| Formula | Space group | Case | Method | Remark | Spin-spin dipolar zero-field splitting parameter D [MHz] | Absolute value of the rhombic ZFS parameter E (spin-spin part) [MHz] |
|---|---|---|---|---|---|---|
| 3C-SiC | F-43m | Zn on Si's site, 3C polytype, charge 0, spin 1, about C3v symmetry | r2SCAN on HSE06 geometries | such values missed their lab check; not corrected for spin contamination | 1851 | 0.00 |
| periclase (magnesia) | - | N<sub>O</sub>–N<sub>O</sub> pair, charge state +2, spin S = 1, roughly D2h local symmetry | PBEsol on HSE06 geometries | such values missed their lab check; not corrected for spin contamination; values under 150 MHz may be the supercell's | 20036 | 26 |